DFT results

When a neutral Ti-on-Al antisite in TiAlN (I-4m2) (30-atom cell) is calculated with DFT-PBEsol (remark: doubtful: the average over energy may be far from the value at the Fermi level itself, and can even change the other way), the electronic DOS in a window of about ±0.4 eV centered on the Fermi energy is 0.554 states/eV per atom.
We ran optPBE-vdW on Y3LuCu4C4 (I-42m) (remark: doubtful: it includes the strain energy of another functional's geometry) and found that its mixing enthalpy with respect to P42/mmc YCuC and P42/mmc LuCuC is 0.775 meV/atom.
When a (100) film of CuFeSb (about 8 Å thick, with Mn for the outermost Cu) is calculated with DFT-PBEsol, the electron work function is 4.19 eV.
We ran r2SCAN+SOC on a sheet of V2Te3 and found that its electron work function is 4.70 eV.
When Hf substituting for Ta in TaY3O7 (Cmcm, #63) (site fraction 1/4) is calculated with RS-DDH (remark: doubtful), the net spin magnetization integrated over the cell is 1 Bohr magnetons.
We ran DFT-r2SCAN on Sn4CuNiCa2 (1 1 0) (Amm2, #38) (7.8 Å thin film) and found that its average nearest-neighbor distance is 2.669 Å, its distance between the top and bottom atomic planes of the slab is 6.272 Å and its smallest interatomic separation is 2.429 Å.
We ran DFT-r2SCAN on a (110) film of ScPtSn (about 9 Å thick) and found that its electron work function is 3.86 eV.
We ran DFT-HSE06 on ordered Ta0.5Nb0.5C (P4/nmm, #129) and found that its electronic DOS in a window of about ±0.4 eV centered on the Fermi energy is 0.275 states/eV per atom.
We ran DFT-HSE06 on a (110) film of PdPtMo (around 11 Å in thickness, indices relative to the ordered structure's axes) and found that its electronic DOS in a window of about ±0.2 eV centered on the Fermi energy is 0.594 states/eV per atom.
When Al8C2S3O5 (P1) is calculated with DFT-HSE06, the mixing enthalpy with respect to Cmc21 Al4CO4 and Cmc21 Al4CS4 is 99.61 meV/atom.
We ran DFT (LDA) on Ru substituting for Rh in RhTi3Hf2 (R-3m, #166) (site fraction 1/4) and found that its electronic DOS in a window of about ±0.4 eV centered on the Fermi energy is 1.260 states/eV per atom.
When Pd2LaBaP2 (11-20) (P-3m1, #164) (10.5 Å thin film) is calculated with DFT-PBEsol, the electronic DOS in a window of about ±0.2 eV centered on the Fermi energy is 0.539 states/eV per atom.